Calculated properties

A neutral C_{i} center in Al7Au (space group Fm-3m, No. 225) (64-atom cell, Au-rich growth conditions) was studied in DFT (LDA) (remark: doubtful: it includes the strain energy of another functional's geometry), where its defect formation enthalpy ΔHf equals 1.06 eV.
A neutral V_{Pt} center in Pd2PtBa4 (space group I-42d, No. 122) (28-atom supercell, elemental reference states) was studied in DFT-HSE06 (remark: doubtful: it includes the strain energy of another functional's geometry), where its defect formation enthalpy ΔHf equals 1.59 eV.
The (010) surface plane of TiNiLa2O6 (space group P21/c, No. 14) (8.3 Å thick film) was studied in WC, where its CBM depth below vacuum equals 4.22 eV.
RhFrF6 (space group R-3, No. 148) was studied in DFT-PBEsol, where its elastic stiffness constant C13 equals 3.50 GPa, its elastic stiffness constant C33 equals 27.00 GPa, its elastic stiffness constant C44 equals 2.29 GPa, its largest on-site spin moment equals 1.031 Bohr magnetons, its Poisson's ratio (Voigt–Reuss–Hill average) equals 0.281 and its polycrystalline P-wave velocity equals 1.750 km/s.
Ni2Co3 (space group R-3m, No. 166) was studied in DFT-PBEsol, where its average DOS within approximately ±0.2 eV of the Fermi level equals 1.122 states/eV per atom, its DOS spin polarization near EF equals -72.06 % and its largest on-site spin moment equals 1.669 Bohr magnetons.
Within DFT-PBEsol, AuRa2O3 (space group Immm, No. 71) is found to have a Debye temperature from elastic constants of 228.3 K.
A Mn_{Sc} center (site 2 of 3) in ordered Sc0.75In0.25N (space group Pmmn, No. 59) (on 1 of 12 sublattice sites) was studied in r2SCAN+rVV10, where its net spin magnetisation per cell equals 4 Bohr magnetons and its largest on-site spin moment equals 3.627 Bohr magnetons.
Within rev-vdW-DF2, an atomically thin sheet of MoWS3Se (remark: doubtful) is found to have a VBM depth below vacuum of 5.59 eV.
Within DFT-HSE06, a neutral Nb vacancy (next to 3 C and 3 N) in TaNb3C2N2 (space group P-6m2) (32-atom cell) is found to have an average DOS within approximately ±0.4 eV of the Fermi level of 0.246 states/eV per atom.
Sn4Pb6S6Te3Se (space group Cm, No. 8) was studied in DFT-PBEsol, where its cell volume per atom equals 27.3 Å³ per atom.
Within DFT-HSE06, Cd5MgS6 (space group R3, No. 146) is found to have a calculated largest energy gap near the Fermi level of 2.530 eV and a calculated HOMO-LUMO gap of 2.530 eV.
Neutral vanadium on the Te site (site 2 of 4) in VMo2WTe8 (space group Pmm2, No. 25) (24-atom supercell) was studied in rVV10 (remark: doubtful: the cells may be in different spin or electronic states, so their differences needn't come from the stated change), where its DOS spin polarization near EF equals -17.94 %, its net spin magnetisation per cell equals 1.021 Bohr magnetons and its largest on-site spin moment equals 0.683 Bohr magnetons.
Within r2SCAN+rVV10+SOC, a Ga_{Si} center in AlSc2Si2 (space group C2/m, No. 12) (on 1 of 12 sublattice sites) (remark: doubtful: it includes the strain energy of another functional's geometry) is found to have a substitution energy of 0.46 eV.
Within AM05, a neutral V_{Ta} center in Ni4RhTa (space group F-43m, No. 216) (24-atom supercell, elemental reference states) (remark: doubtful: it includes the strain energy of another functional's geometry) is found to have a defect formation enthalpy ΔHf of 6.04 eV.
Br substituting for Se in Sc2CuSe4 (space group I41/amd) (1 in 16) was studied in DFT-PBEsol, where its average DOS within approximately ±0.4 eV of the Fermi level equals 0.417 states/eV per atom.
Within optB88-vdW, InPd2Ag4Sb (space group Immm, No. 71) is found to have an average DOS within approximately ±0.4 eV of the Fermi level of 0.363 states/eV per atom.